DFT results

Pd-Au compound PdAu2 [R-3m, No. 166], (11-20) facet, thickness t = 8.5 Å | DFT-PBEsol | E_vac − EF 5.08 eV
ordered HgSe0.2Te0.8 [I-4, No. 82] | vdW-DF-cx (remark: doubtful: it includes the strain energy of another functional's geometry) | enthalpy of formation -0.11 eV per atom
IrAsTe [P21/c], (110) surface, 13.1 Å film | hybrid DFT (HSE06) (remark: doubtful: it includes the strain energy of another functional's geometry) | surface energy per unit area 1.60 J m-2
Te2SeO7 [Pmn2_1, No. 31] | r2SCAN+D3(BJ) | electron effective mass m* 1.22 mₑ
silver bismuth tungsten oxide (AgBiW2O8) [I-4, No. 82], neutral interstitial H, 24-atom supercell, referenced to the pure elements | DFT-PBEsol (remark: doubtful: the cell isn't fully relaxed) | defect formation enthalpy ΔHf 1.18 eV
CaSb2O4 [C2/m, No. 12], neutral interstitial H, calculated in a cell of 28 atoms | DFT (r2SCAN) | largest on-site spin moment 0.093 μB
barium indium bismuth antimonide (Ba3In2BiSb3) [Cm, No. 8] | DFT (r2SCAN) | density of states within about 0.4 eV of the Fermi energy 0.190 states/eV per atom | mixing enthalpy with respect to C2/m Ba3In2Bi4 and C2/m Ba3In2Sb4 0.453 meV/atom
Cu2SnCl6 [R3], sheet, 4 layers | HISS | calculated VBM–CBM gap 2.89 eV
Ti-Co-In compound Ti2Co2In [P4/mbm, No. 127], (100) facet, thickness t = 10.5 Å | DFT (r2SCAN) | density of states within about 0.2 eV of the Fermi energy 0.729 states/eV per atom
Mg2MnCoNi4N2 [I4/mmm, No. 139] | vdW-DF2 (remark: not the ground state) | magnetization M 0.42 μB per atom
lanthanum yttrium selenide (La4YSe5) [I4/m, No. 87] | HSE12s | density of states within about 0.2 eV of the Fermi energy 0.448 states/eV per atom
Au-Cu-In compound AuCuIn [I4/mmm, No. 139] | DFT (r2SCAN) | atomic volume 17.8 Å^3/atom
VOF [P4_12_12, No. 92], (001) facet, thickness t = 4.6 Å | r2SCAN+D3(BJ)-ATM | magnetization M 0.67 μB per atom
KAu2PSe4 [I222, No. 23], Sb atom occupying a P lattice site, site fraction 1/4 | hybrid DFT (HSE06) (remark: doubtful: it includes the strain energy of another functional's geometry) | substitution energy E_sub 0.08 eV
Cs2AuBi [Cmcm], neutral Bi vacancy, 32-atom cell, from the pure elements | PET-OMat-S (machine-learned potential) | defect formation enthalpy ΔHf 1.81 eV
magnesium cadmium zinc telluride (MgCd2Zn3Te6) [Pm, No. 6], Ga atom occupying a Zn lattice site (site 3 of 3), site fraction 1/12 | DFT-PBEsol (remark: doubtful) | net spin magnetic moment per cell 0.218 μB | largest on-site spin moment 0.049 μB